## Ca$_{9}$In$_{4}$ (I4/m), (101) surface, 4.9 Å slab
PBEsol results
density of states within about 0.2 eV of the Fermi level: 0.559 states/eV per atom

## FeCo$_{2}$Ni (P4mm), (110) surface, 3.5 Å slab
PBEsol+SOC results
density of states within about 0.2 eV of the Fermi level: 1.409 states/eV per atom
largest spin moment on one atom: 2.868 μB
largest orbital moment on one atom, in size: 0.098 μB

## Hf$_{5}$MoRu$_{4}$ (P4/mmm)
HISS results
density of states within about 0.2 eV of the Fermi level: 0.374 states/eV per atom

## MgY$_{3}$Ir$_{3}$Zn$_{2}$ (Amm2), (010) surface, 12.2 Å slab
SG4 results
density of states within about 0.2 eV of the Fermi level: 0.423 states/eV per atom

## Ba$_{2}$O (P4/nmm), (100) surface, 5.1 Å slab
AM05 results
density of states within about 0.2 eV of the Fermi level: 0.489 states/eV per atom

## CaGaAl$_{2}$ (Pnma), (001) surface, 5.6 Å slab
PBEsol results
remark: doubtful
density of states within about 0.2 eV of the Fermi level: 0.474 states/eV per atom

## MnNi$_{2}$ (I4$_{1}$/amd), (001) surface, 10.8 Å slab
HSEsol results
density of states within about 0.2 eV of the Fermi level: 0.205 states/eV per atom
spin polarisation near the Fermi level: 9.11 %
largest spin moment on one atom: 4.113 μB

## NiV$_{2}$S$_{4}$ (C2/m), (010) surface, 7.9 Å slab
TASK results
density of states within about 0.2 eV of the Fermi level: 0.621 states/eV per atom

## Ca$_{2}$MgRh$_{2}$ (P4/mbm), (100) surface, 10.4 Å slab
r2SCAN results
density of states within about 0.2 eV of the Fermi level: 0.412 states/eV per atom

## Mg$_{3}$Gd (Fm$\bar{3}$m), (110) surface, 7.7 Å slab
PBEsol+U results
remark: not the ground state; doubtful
density of states within about 0.2 eV of the Fermi level: 0.800 states/eV per atom

## Ti$_{3}$PdNi$_{2}$ (P4/mmm), (101) surface, 10.8 Å slab
HSEsol results
density of states within about 0.2 eV of the Fermi level: 0.589 states/eV per atom

## AuBi$_{2}$Te (R$\bar{3}$m), (11$\bar{2}$0) surface, 6.3 Å slab
SOGGA results
density of states within about 0.2 eV of the Fermi level: 0.494 states/eV per atom

## TaMoS2Se2 (P2/m), sheet, 2 layers
EV93 results
density of states within about 0.2 eV of the Fermi level: 0.521 states/eV per atom

## Co2PtNiCu4 (P3m1), (11-20) surface, 5.1 Å film
HISS results
density of states within about 0.2 eV of the Fermi level: 0.263 states/eV per atom
spin polarisation near the Fermi level: -8.90 %
largest spin moment on one atom: 1.980 μB

## BaIr$_{2}$As$_{2}$ (I4/mmm), (100) surface, 4.0 Å slab
r²SCAN+rVV10+SOC results
density of states within about 0.2 eV of the Fermi level: 0.881 states/eV per atom

## Ti$_{2}$Bi (I4/mmm), (100) surface, 4.1 Å slab
LDA results
density of states within about 0.2 eV of the Fermi level: 2.005 states/eV per atom